Computed values

## LiAlPoTe (space group I212121)
DFT-r2SCAN results
electronic permittivity by r2SCAN: 6.19

## SnUTe$_{4}$ (space group No. 44)
r2SCAN+rVV10 results
formation energy: -0.6 eV per atom